First-principles data

Within PBE, AgAu2 (space group Cmcm) is found to have an average volume per atom of 18 Å3/atom.

NiAs-type TiAs (space group P6_3/mmc, hexagonal) was studied in MS2, where its density of states within about 0.2 eV of the Fermi energy equals 0.746 states/eV per atom and its mean Fermi velocity ⟨v_F⟩ equals 3.232 10⁵ m/s.